Calculated properties

According to DFT (r2SCAN), Y2Ni2Ir in C2/c has a CIE 1976 lightness of 80, a CIELAB a* of -1, a b* of 2 and a C* of 2.

At the DFT (r2SCAN) level, Mg6PdCu2 in #71 shows a CIE 1976 lightness of 92, a CIELAB a* of 0.00, a b* of 3 and a C* of 3.

At the DFT (r2SCAN) level, SrCoPH in #129 shows a CIE 1976 lightness of 63, a CIELAB a* of 5, a b* of 4 and a C* of 6.

According to DFT (r2SCAN), Th2Zn2In in Cmmm has a CIE 1976 lightness of 86, a CIELAB a* of -1, a b* of 1 and a C* of 1.

According to DFT (r2SCAN), Sc4Cu2GaAl in #166 has a CIE 1976 lightness of 75, a CIELAB a* of -2, a b* of 6 and a C* of 6.

According to r²SCAN+rVV10, Nb2Se3 in P3m1 has a CIE 1976 lightness of 68, a CIELAB a* of 3, a b* of -5 and a C* of 6.

At the r²SCAN+rVV10 level, Y8Sn3Te4Se in R-3m shows a CIE 1976 lightness of 67, a CIELAB a* of -3, a b* of 3 and a C* of 4.

According to DFT (r2SCAN), ZnGa3Al in #2 has a CIE 1976 lightness of 94, a CIELAB a* of -1, a b* of -1 and a C* of 1.

At the DFT (r2SCAN) level, Mg3Pt5 in Cmmm shows a CIE 1976 lightness of 81, a CIELAB a* of 1, a b* of -1 and a C* of 2.

At the DFT (r2SCAN) level, PtZn3 in #59 shows a CIE 1976 lightness of 85, a CIELAB a* of 0.00, a b* of 20 and a C* of 20.

According to DFT (r2SCAN), Rh4PtZn2Sn in #123 has a CIE 1976 lightness of 82, a CIELAB a* of 0.00, a b* of 3 and a C* of 3.

According to DFT (r2SCAN), Ta6W5Ge in #71 has a CIE 1976 lightness of 80, a CIELAB a* of 2, a b* of 3 and a C* of 3.

At the r²SCAN+rVV10 level, Y6Sb5S in #12 shows a CIE 1976 lightness of 68, a CIELAB a* of 0.00, a b* of 1 and a C* of 1.

At the DFT (r2SCAN) level, V4CrRu in #65 shows a CIE 1976 lightness of 83, a CIELAB a* of -2, a b* of 3 and a C* of 4.

At the DFT (r2SCAN) level, LaPdScSe3 in #11 shows a CIE 1976 lightness of 68, a CIELAB a* of -1, a b* of 1 and a C* of 2.

According to DFT (r2SCAN), Ca2AgZn in #38 has a CIE 1976 lightness of 87, a CIELAB a* of -1, a b* of 4 and a C* of 4.

At the DFT (r2SCAN) level, IrPt2Zn6 in C2/m shows a CIE 1976 lightness of 81, a CIELAB a* of 0.00, a b* of 6 and a C* of 6.

At the r²SCAN+rVV10 level, Y2BiAs in #166 shows a CIE 1976 lightness of 65, a CIELAB a* of 3, a b* of -4 and a C* of 5.

According to DFT (r2SCAN), Sc5SnSe4 in #87 has a CIE 1976 lightness of 68, a CIELAB a* of -3, a b* of 2 and a C* of 3.

At the DFT (r2SCAN) level, V5C2 in #15 shows a CIE 1976 lightness of 80, a CIELAB a* of 1, a b* of 0.00 and a C* of 1.

At the DFT (r2SCAN) level, ZnGa4Bi in #12 shows a CIE 1976 lightness of 87, a CIELAB a* of 0.00, a b* of -2 and a C* of 2.

At the DFT (r2SCAN) level, Mg3Co3Si8 in #216 shows a CIE 1976 lightness of 76, a CIELAB a* of -1, a b* of -2 and a C* of 2.

According to r²SCAN+rVV10, MgSc5Se8 in #216 has a CIE 1976 lightness of 56, a CIELAB a* of 0.00, a b* of -12 and a C* of 12.

At the DFT (r2SCAN) level, ScAuZnGa in #216 shows a CIE 1976 lightness of 81, a CIELAB a* of 4, a b* of 0.00 and a C* of 4.